DFT results

## Ca4RhCu3 [#25]
DFT (r2SCAN) results
Re(ε) at 633 nm: -4.8
Im(ε) at 633 nm: 13

## SrPtZn2 [#63]
DFT (r2SCAN) results
Re(ε) at 633 nm: -12
Im(ε) at 633 nm: 16

## ScFe4Sn [#216]
DFT (r2SCAN) results
Re(ε) at 633 nm: -1.6
Im(ε) at 633 nm: 29

## Sr2RhCuZn6 [#225]
DFT (r2SCAN) results
Re(ε) at 633 nm: 2.4
Im(ε) at 633 nm: 14

## La5Pt4AuAl15 [#107]
DFT (r2SCAN) results
Re(ε) at 633 nm: -6.0
Im(ε) at 633 nm: 21

## La2MgGa [#123]
DFT (r2SCAN) results
Re(ε) at 633 nm: -3.6
Im(ε) at 633 nm: 24

## BaIrIn5 [#123]
DFT (r2SCAN) results
Re(ε) at 633 nm: -9.6
Im(ε) at 633 nm: 21

## ThNiSi [#109]
DFT (r2SCAN) results
Re(ε) at 633 nm: 6.3
Im(ε) at 633 nm: 21

## Ca2AuZn3Ge4 [P-4m2]
DFT (r2SCAN) results
Re(ε) at 633 nm: 2.0
Im(ε) at 633 nm: 20

## CaPdSn2 [P21/m]
DFT (r2SCAN) results
Re(ε) at 633 nm: 1.3
Im(ε) at 633 nm: 13

## Zr4AgIn [#65]
DFT (r2SCAN) results
Re(ε) at 633 nm: -0.87
Im(ε) at 633 nm: 21

## MgHf [#59]
DFT (r2SCAN) results
Re(ε) at 633 nm: -4.1
Im(ε) at 633 nm: 23

## SrMg2Pd2Sn2 [#166]
DFT (r2SCAN) results
Re(ε) at 633 nm: -5.5
Im(ε) at 633 nm: 5.6

## BaAg2Au3 [#63]
DFT (r2SCAN) results
Re(ε) at 633 nm: -7.0
Im(ε) at 633 nm: 18

## HfZrPd2Ag2In2 [P-4m2]
DFT (r2SCAN) results
Re(ε) at 633 nm: 0.35
Im(ε) at 633 nm: 13

## Y4Pd12Cu [Im-3m]
DFT (r2SCAN) results
Re(ε) at 633 nm: 10
Im(ε) at 633 nm: 24